Calculated properties

Calculations on the point defect Zr$_{\mathrm{Al}}$ in cubic Ga$_{7}$AlAs$_{8}$ (F$\bar{4}$3m) (an ordered alloy) with HSE06 yield a nearest-neighbor Zr-As distance (charge state +1) of 2.57 Å and a magnitude of the Zr displacement from its lattice site for defect charge +1 of 0.11 Å.